Simulation summary

Cs2K4IBr5 (Cmmm)
functional: r2SCAN+D4
formation energy: -2.03 eV per atom

LaSm3N4 (Pm-3m)
functional: MACE-MPA-0 (machine-learned potential)
polycrystalline shear modulus in the Voigt-Reuss-Hill approximation: 92.75 GPa
Young's modulus (Voigt–Reuss–Hill average): 228.4 GPa
maximum phonon frequency at Γ (simulation cell): 344.0 cm-1
Poisson's ratio (Hill): 0.231
longitudinal acoustic velocity (polycrystalline average): 5.787 km s⁻¹
polycrystalline transverse sound velocity: 3.421 km s⁻¹